When LiPF6 (R3) is calculated with hybrid DFT (HSE06), the computed min. direct gap is 10.76 eV.